First-principles data

At the HSE06 level, a zinc divacancy (Va_Zn–Va_Zn) in monoclinic IGZO in P2/m, no. 10 (Ga and Zn ordered in rows, charge -1, spin 1/2, about C1 symmetry, nucleus: In with 6 O at 2.07 to 2.30 Å, 3.9 Å from the atom with the most spin) shows an indium-115 quadrupole coupling constant eQV_zz/h of -249 MHz, an electric field gradient asymmetry parameter of 0.78 and a spin-up minus spin-down electron count in the atom's Voronoi cell of 0.000 electrons.
At the r2SCAN level, interfacial S in the Ir(111)/Ti-TiN(111) coincidence interface (Ti-terminated TiN) (energetically preferred site, 1.02 nm² of interface per solute atom, 16:13 surface cells matched at 13.9°, mismatch strain of 0.8% and 0.8% taken up by TiN) (remark: an idealized interface, with no sites tried inside the TiN) shows a nearest Ir neighbour distance from the S solute of 2.23 angstrom, a nearest Ti neighbour distance from the S solute of 2.29 angstrom, a Bader charge of solute S of -0.75 e, a Hirshfeld-partitioned magnetic moment of solute S of 0.00 μ_B and a V_Vor(S solute) of 14.6 Å^3.
At the HSE06 on r2SCAN geometries level, interstitial Na in amorphous ZrSiO4 (total charge +1, sample mean over the set of cells) (remark: not checked against measurements; a learned potential made the glass) shows an overall barrier to travel 10 Å from the most stable position of 1.62 eV.
At the PBE0-D3(BJ)//ωB97X-D3(BJ) level, the gas-phase dissociation TaF3(OH) → TaF3 + OH (remark: not checked against measurements) shows a bond dissociation energy at 0 K of 4.75 eV.
According to HSE06+rVV10 on r2SCAN+rVV10 geometries, one In atom on free-standing monolayer 1H-MoS2 with a vacancy of one Mo and three of its S neighbours (cut from the upper face) (remark: the same calculation in r2SCAN+rVV10 missed its lab check) has an adsorption energy at the most stable site, relative to the isolated atom (positive = bound) of 2.79 eV, a saddle-point energy for permeation relative to the free atom of -2.25 eV, an energy of the most strongly bound site measured from the adatom state on the pristine sheet of -1.30 eV and an energy difference between the penetration transition state and an adatom on the pristine sheet, positive if the transition state is higher of -0.76 eV.
According to r2SCAN, Pca21-phase HfO2 with Ce on 6.25% of cation sites, the Ce dopants taking adjacent cation planes normal to the polar phase's c axis in succession (fully relaxed Hf30Ce2O64 supercell) has a mean static dielectric constant at fixed strain of 23.0, a static k value along the long a-axis at fixed strain of 20.2, a clamped static relative permittivity along b of 24.8 and a static dielectric constant along the polar c axis at fixed strain of 23.9.
According to r2SCAN on r2SCAN+rVV10 geometries, the reaction Si-O + HF → Si-F + H-O of one molecule with one Si-O bond in fluorinated silica glass (SiOF) at 7 at.% F (simulated as Si36F8O68) (one bond chosen as representative, 1.63 Å long, coordination 4 O at the attacked Si and 2 Si at the leaving O, angle at that O 130°) (remark: barely checked against measurements; the glass is a bond-switching model; probably about 0.2 eV too low, to judge by coupled cluster on molecules) has a barrier height ΔE‡ relative to the infinitely separated molecule and glass of 1.11 eV and an activation barrier ΔE‡ referenced to the molecule's most stable precursor state at the bond of 0.96 eV.
At the HSE06 level, wurtzite AlN with Mg on 12.5% of the cation sites and Zr on 12.5% of the cation sites (stress-free, one quasi-random Al36Mg6Zr6N48 cell) (remark: not checked against measurements) shows a unit-cell dimension a of 3.216 angstrom and a cell parameter c of 4.995 angstrom.
At the B2GP-PLYP-D3(BJ)//ωB97X-D3(BJ) level, the reaction Fe(CO)3(PH3)(g) + e⁻ → Fe(CO)3⁺(g) + PH3(g) + 2e⁻ (remark: not checked against measurements; a ground state's spin is unsure; spin-contaminated) shows a thermodynamic energy threshold E_thr at 0 K of 8.40 eV.
At the PBEsol ΔSCF on r2SCAN+rVV10 geometries level, a Cl atom (in ClMoO2; bonded to Mo) of the adsorbed product of the step N-H* + MoO2Cl2 → N-MoO2Cl* + HCl on silicon (100) surface (2×1) whose dimers each carry one hydrogen atom and one NH2 group, with all the groups on the same side of the row (adsorption density 0.85 nm⁻²) (remark: not checked against measurements; the product may have lower forms; less sure, as electrons probably drifted into a level that the hole pulls down) shows an E_B(Cl 2p3/2) − E_B(Cl 2p3/2, Cl bonded to Mo in MoO2Cl2 gas) of -2.95 eV.
At the r2SCAN-D4//PBE0-D3(BJ) level, gaseous ReI5 shows an E(BS singlet) − E(triplet) of 25.5 kJ/mol.
According to HSE06 on r2SCAN geometries, a Ga atom (neighbours O at 1.84, 1.92, 1.97 and 2.02 Å; H at 1.71 Å; nearest metal Ga at 2.87 Å; 1.7 Å from the defect) at an O vacancy holding one H (charge +1; as H on metal; the missing O was bonded to 3 Ga; nearest metals Ga at 1.7 Å, Ga at 1.9 Å, Ga at 2.5 Å, Ga at 3.1 Å and Ga at 3.5 Å) in Ga2O3 in the amorphous state (remark: such values missed their lab check; a learned potential made the glass; the sign means little, as η is near 1) has a C_Q(⁷¹Ga) of 14.6 MHz and a quadrupolar asymmetry parameter η_Q of 0.97.
According to r2SCAN, wz-Al0.75Sc0.25N with Ge and compensating vacancies on 18.8% and 6.25% of the cation lattice sites, respectively (relaxed lattice parameters and positions (zero stress), one Al24Sc12Ge9N48 SQS, no configurational averaging) (remark: not checked against measurements) has a unit-cell dimension a of 3.257 angstrom and a cell parameter c of 4.983 angstrom.
At the B2GP-PLYP-D3(BJ)//ωB97X-D3(BJ) level, the gas-phase dissociative ionization e⁻ + Te(tBu)2 → Te(tBu)⁺ + tBu + 2 e⁻ (remark: not checked against measurements) shows a thermodynamic energy threshold E_thr at 0 K of 9.83 eV.
At the r2SCAN ΔSCF level, an O atom (neighbours Ga at 1.89 Å (which has 4 O), Zn at 1.91 Å (5 O), In at 2.11 Å (5 O), In at 2.29 Å (5 O)) in amorphous mixed oxide of indium, gallium and zinc in the atomic proportions 3:1:1 (undefected host, quenched structure no. 4) (remark: not checked against measurements; a learned potential made the glass) shows an O 1s core-level shift (CLS) from the mean O binding energy in the pristine film of 0.54 eV.
According to scalar-relativistic r2SCAN, a neutral K atom interacting with a neutral Mo atom in vacuum (pair potential normalized to the Coulomb repulsion of the bare nuclei, lowest electronic state obtained) (remark: not checked against measurements) has a screening function χ at an internuclear separation of 2 Å of 0.000533, a screening function χ at an internuclear separation of 2.2 Å of 0.000303, a screening function χ at an internuclear separation of 2.4 Å of 0.000152, a screening function χ at an internuclear separation of 2.6 Å of 4.21e-05, a screening function χ at an internuclear separation of 2.8 Å of -3.81e-05 and a screening function χ at an internuclear separation of 3 Å of -9.44e-05.
According to LAK + Landauer transport, the Σ39 (111) twist grain boundary in fcc Cu (remark: the same calculation in r2SCAN missed its lab check) has a resistance-area product of 0.116 fΩ m², a R̄ of 11.5 % and a Landauer G/A of 0.9865 ×10¹⁵ S/m².
At the HSE06 + Boltzmann transport with a constant mean free path level, Li2CuSn in F-43m (r2SCAN structure) (remark: the same calculation in r2SCAN missed its lab check) shows an ordinary Hall coefficient R_0 in the weak-field limit at 295 K (negative for electron-like carriers) of 2.16 ×10⁻¹⁰ m³/C.
At the r2SCAN+rVV10 level, a single Mo adatom on the Ta_0.75Si_0.25 top layer of Ta(110) (remark: this method missed its lab check on metal adatoms; the added element's arrangement is assumed) shows an energy of adsorption from the free atom (negative for stable adsorption) of -5.222 eV.
According to r2SCAN, a threefold-coordinated Si defect (bonded to three Si) to which F is added, near the interface of HfO2 on (001)-oriented Si (0.7 Å inside the Si from interface 2, where its bottom (001) surface meets HfO2) (remark: one site in one model; the site was built around H, so may be tight; a lower structure may be missing; the passivant also bonds to other atoms; not checked against measurements) has a ΔE_pass (molecular F2 reference, E_F at Si midgap, negative if exothermic) of -4.78 eV and an energy of the passivation reaction consuming HF and liberating 1/2 H2, for a Fermi level in the middle of the Si gap (negative values exothermic) of -1.96 eV.
At the optB86b-vdW level, a 4-layer stack of BN in Ab Bc Cb Ac stacking (site order: bottom to top, uppercase = anion) (remark: not checked against measurements) shows an interlayer gap d between layers 1 and 2 from the bottom, measured between facing atomic planes of 3.259 angstrom, an interlayer gap d between layers 2 and 3 from the bottom, measured between facing atomic planes of 3.268 angstrom and an interlayer gap d between layers 3 and 4 from the bottom, measured between facing atomic planes of 3.259 angstrom.
At the rev-vdW-DF2 level, CO adsorbed on Si-terminated tetragonal MoSi2(112) precovered with 15.7 Si per nm² (1.65 nm² cell) (remark: this method missed its lab check on clean surfaces; the surface itself rearranges; the layer rearranges into a lower form than its reference; the search may have missed a lower arrangement of the layer; the layer is metastable; the clean surface's cell may differ in width) shows a change in adsorbate binding energy from the clean surface (positive = weakened, negative = strengthened) of -0.26 eV.
According to r2SCAN, the vacancy–phosphorus complex (Va_N–P_N) in gallium(III) nitride (defect charge of +1) has a Bader charge of one Ga atom 3.6 Å from the defect center of 1.45 e, an average net Bader charge of 3 nitrogen atoms at a distance of 4.2 Å from the defect centre of -1.60 e and a Bader charge of one N atom 4.7 Å from the defect center of -1.60 e.
According to one-shot HSE06 on r2SCAN+rVV10 orbitals and geometries, a free-standing (001) film of 6 cation layers cut from polar orthorhombic (Pca21) HfO2 (polar axis c, 1×2 cell, with 2 × (OH⁻ added on the positive face and H⁺ added on the negative face), doped with 2 Nd for Hf and 1 O vacancy per 52 Å² cell, dopants in the outermost cation layer at the polarization's positive face) (remark: not checked against measurements; sensitive to the arrangement of H; the k-mesh can miss a band edge; 4f levels left out) has an ionisation potential at the positive polar surface of 6.84 eV, an IE of the P⁻ face of 6.17 eV, an electron affinity (positive polarization face) of 2.00 eV, an E_ea (negatively polarised face) of 1.32 eV and a computed electronic band gap (counting any surface states) of 4.85 eV.